DFT results

Within PBEsol, AgInS2 (space group P3m1) (remark: without LO-TO splitting) is found to have a highest phonon wavenumber at q = 0 (without LO–TO splitting) of 337 cm^-1.
Within r²SCAN, Hf2WN3 (space group Immm) (remark: without LO-TO splitting) is found to have a highest phonon wavenumber at q = 0 (without LO–TO splitting) of 545 cm^-1.